## Cs2Ge2Si2O9 (space group No. 147)
DFT (r2SCAN) results
net magnetic moment μ: 0.00 μB/atom

## ScRu4Ga4 (space group No. 107)
DFT (r2SCAN) results
remark: the magnetic order is undecided
net magnetic moment μ: 0.06 μB/atom

## InGa2O3N (space group Ima2)
hybrid DFT (HSE06) results
net magnetic moment μ: 0.00 μB/atom

## Ti3Ag2Al4 (space group No. 139)
DFT (r2SCAN) results
net magnetic moment μ: 0.00 μB/atom

## Cu2ReBr6 (space group Pnn2)
r2SCAN+rVV10 results
net magnetic moment μ: 0.00 μB/atom

## SrCa4O5 (space group No. 87)
DFT (r2SCAN) results
net magnetic moment μ: 0.00 μB/atom

## K3MoO5 (space group No. 140)
r2SCAN+U results
remark: the magnetic order is undecided
net magnetic moment μ: 0.11 μB/atom

## MgZr2O5 (space group No. 63)
hybrid DFT (HSE06) results
net magnetic moment μ: 0.00 μB/atom

## SmDyAl2O6 (space group Pmn21)
DFT (r2SCAN) results
remark: 4f moments left out
net magnetic moment μ: 0.00 μB/atom

## V2Mo2O11 (space group No. 1)
r2SCAN+rVV10 results
net magnetic moment μ: 0.00 μB/atom

## K2SnTe5 (space group No. 140)
r2SCAN+rVV10 results
net magnetic moment μ: 0.00 μB/atom

## SrZn15SeS15 (space group Pc)
r2SCANh results
net magnetic moment μ: 0.00 μB/atom